densified amorphous SiO2, one NH3 molecule by transition-state theory on PBE0-D3(BJ) on r2SCAN+rVV10 geometries (remark: not checked against measurements; the glass is a bond-switching model; uncertain by an order of magnitude or more; a real film may be far more permeable; in some cells a lower path may be missing, or one of the path's saddles is unconfirmed, so the barrier may be too low) -> lg P at 200 °C (permeability P in mol/(m·s·Pa), dilute permeant, median over 5 cells) -28.0, lg P at 400 °C (permeability P in mol/(m·s·Pa), dilute permeant, median over 5 cells) -24.5, lg P at 900 °C (permeability P in mol/(m·s·Pa), dilute permeant, median over 5 cells) -20.9
a-C:H network whose H atomic fraction is 36% (represented by C96H54), one NH3 molecule, one cell's permeation bottleneck, inside a ring of 27 C, center 1.45 Å from the nearest original glass atom position, tightest contact 1.68 Å from H to H by transition-state theory on r2SCAN+rVV10 (remark: not checked against measurements; the glass is a bond-switching model; for the intact gas, which may also react with the glass; uncertain by an order of magnitude or more; a real film may be far more permeable) -> log10 of that cell's dilute-gas permeability in mol/(m s Pa) at 200 °C -32.8, log10 of that cell's dilute-gas permeability in mol/(m s Pa) at 400 °C -27.6
a-SiO2 (1 OH per 6 Si, Si36O75H6 supercell), one H2 molecule, bottleneck of one cell, ring = 11 Si + 11 O, d(bottleneck center–nearest atom) = 2.32 Å in the unperturbed host, guest–host d_min = 2.25 Å for H···O by transition-state theory on r2SCAN+rVV10 (remark: not checked against measurements; the glass is a bond-switching model; uncertain by an order of magnitude or more; a real film may be far more permeable) -> log10 of that cell's dilute-gas permeability in mol/(m s Pa) at 25 °C -17.7, log10 of that cell's dilute-gas permeability in mol/(m s Pa) at 200 °C -15.7, log10 of that cell's dilute-gas permeability in mol/(m s Pa) at 400 °C -14.7
borophosphosilicate glass with three B and two P to 14 Si (modelled as Si28B6P4O75), one CH4 molecule by transition-state theory on rev-vdW-DF2 on r2SCAN+rVV10 geometries (remark: not checked against measurements; the glass is a bond-switching model; uncertain by an order of magnitude or more; a real film may be far more permeable; in some cells counted from a lower form of the glass, or the gas only turns or shifts at the saddle) -> lg P at 25 °C (permeability P in mol/(m·s·Pa), dilute permeant, median over 5 cells) -40.0, lg P at 200 °C (permeability P in mol/(m·s·Pa), dilute permeant, median over 5 cells) -30.8, lg P at 400 °C (permeability P in mol/(m·s·Pa), dilute permeant, median over 5 cells) -26.0, lg P at 900 °C (permeability P in mol/(m·s·Pa), dilute permeant, median over 5 cells) -21.1
methyl-terminated OSG (SiCOH) with Me/Si ≈ 0.67 (Si27C18O45H54 cell), one NO molecule, one amorphous cell, at the diffusion path's bottleneck, nearest atom 1.71 Å from its center in the gas-free matrix, minimum penetrant–matrix distance O–H 2.52 Å by transition-state theory on r2SCAN+rVV10 (remark: not checked against measurements; the glass is a bond-switching model; the search can miss sites where the gas takes an electron or reacts; what the saddle joins is unconfirmed; the top is approximate, as no saddle converged; uncertain by an order of magnitude or more; a real film may be far more permeable) -> log10 of that cell's dilute-gas permeability in mol/(m s Pa) at 25 °C -16.2, log10 of that cell's dilute-gas permeability in mol/(m s Pa) at 200 °C -15.6, log10 of that cell's dilute-gas permeability in mol/(m s Pa) at 400 °C -15.2